Task: estimate the HISS result for the neutral Ag_i defect in Sr2CaAg2 intermetallic (No. 127) (30-atom host supercell).
Answer: density of states within about 0.4 eV of the Fermi level 0.547 states/eV per atom

Task: estimate the WC result for the neutral P_As defect (next to 3 Ga and 1 In) in In3Ga2P2As3 (No. 8) (relative to the pure elements, supercell of 30 atoms) (remark: doubtful: it includes the strain energy of another functional's geometry).
Answer: formation energy -0.02 eV

Task: estimate the r2SCAN+D3(BJ) result for W substituting for Nb (site 3 of 3) in 4H-NbSe2 (P-6m2) (1 in 12).
Answer: substitution energy 1.23 eV

Q: What does r2SCAN+D3(BJ)+SOC give for the (110) surface plane of AgCu2Al intermetallic (No. 99) (film 8.7 angstroms in thickness) (remark: doubtful: it includes the strain energy of another functional's geometry)?
A: The surface energy is 1.63 J/m².

Q: What does r2SCAN meta-GGA give for IrAl6Si2 (P-62m)?
A: The formation energy is -0.27 eV per atom.

Task: estimate the optB86b-vdW result for NiAgRuCu2Al5 (No. 8).
Answer: density of states within about 0.4 eV of the Fermi level 0.357 states/eV per atom

Task: estimate the HSE03 result for Ga2I3 (gallium iodide) (No. 14).
Answer: calculated band gap 2.57 eV

Task: estimate the MACE-MPA-0 (machine-learned potential) result for Cr3Rh7 intermetallic (No. 12) (remark: not the ground state).
Answer: formation energy -0.10 eV per atom

Task: estimate the optB88-vdW result for the (11-20) surface of Cu4GaTe5 (R3m) (8.3 Å film).
Answer: work function 5.07 eV

Q: What does vdW-DF-C09 give for the (110) surface plane of MgPd5Ag4 intermetallic (No. 123) (film 4.5 angstroms in thickness) (remark: doubtful: it includes the strain energy of another functional's geometry)?
A: The surface energy is 1.62 J/m².

Task: estimate the HSE06 hybrid DFT result for AlBN2 (No. 160).
Answer: calculated band gap 4.47 eV

Q: What does r2SCAN+rVV10 give for the Fe_Pd defect in Ti2Pd2Ni2InAl (No. 115) (1-in-8 replacement)?
A: The density of states within about 0.4 eV of the Fermi level is 0.713 states/eV per atom.

Q: What does r2SCAN meta-GGA give for Ag2In2Te3S (No. 5)?
A: The mean distance from Te to its 4 nearest neighbours is 2.808 Å and the mean distance from S to its 4 nearest neighbours is 2.536 Å.

Q: What does HSE06 hybrid DFT give for La2Ni intermetallic (No. 12)?
A: The density of states within about 0.4 eV of the Fermi level is 0.933 states/eV per atom.

Task: estimate the DFT (PBEsol) result for the Si_P defect (site 2 of 2) in Al3P2As (No. 4) (1-in-16 replacement) (remark: doubtful).
Answer: net spin moment of the cell 0.250 μB and largest spin moment on one atom 0.050 μB

Q: What does PET-OMAD-S (machine-learned potential) give for the (10-10) surface of LaScCu4 (P6/mmm) (11.0 Å film)?
A: The surface energy is 1.39 J/m².